[ωB97X-D3(BJ)] reactant complex of the gas-phase reaction RuO4 + SiF(OSiH3)3 → RuO3(OSi(OSiH3)3)F, singlet; second reactant: a molecular model of a fluoride; surface modeled: silica: r(Si–F) of the scissile bond = 1.60 Å, Si-F Mayer bond order (bond broken by the reaction) = 1.12, Ru–F separation for the bond created by the reaction = 3.10 Å, MBO of the Ru–F bond that forms in the reaction = 0.04, Si–O separation for the bond created by the reaction = 3.27 Å, MBO of the Si–O bond that forms in the reaction = 0.00
[harmonic transition-state theory on r2SCAN+rVV10//rev-vdW-DF2] reaction Mo(N(CH3)2)2* + O* → Mo(CH3NCH2)(N(CH3)2)* + OH* on Mo(321) (remark: the same calculation in rev-vdW-DF2 missed its lab check on barriers): log10(kf/s⁻¹) at 200 °C, per site at unit coverages = 0.8, log10(kf/s⁻¹) at 300 °C, per site at unit coverages = 2.8, log10(kf/s⁻¹) at 400 °C, per site at unit coverages = 4.3, log10 kb (s⁻¹ per site, unit coverages) at 300 °C = 1.6
[HISS + one-dimensional multiphonon theory with HSE06 coupling] β-Si3N4 (P63/m), C on N's site, on the N site with 3 Si neighbours at a mean 1.74 Å, net spin 1 μB at charge 0 and 0 μB at charge -1, in a metastable form at charge 0 (remark: from an extrapolated curve; other routes probably dominate; such values missed their lab check badly, and real capture can be far faster): direct multiphonon hole capture cross-section at room temperature, charge state -1 = 3.4e-18 cm²
[transition-state theory on PBE0-D3(BJ)] gas-phase reaction Zr(iBu)4 → ZrH(iBu)3 + Me2C=CH2 (remark: not checked against measurements; the saddle lies below the separated products): decadic logarithm of k∞ in s⁻¹ at a temperature of 200 °C = 1.7, decadic logarithm of k∞ in s⁻¹ at a temperature of 300 °C = 3.7, decadic logarithm of k∞ in s⁻¹ at a temperature of 400 °C = 5.2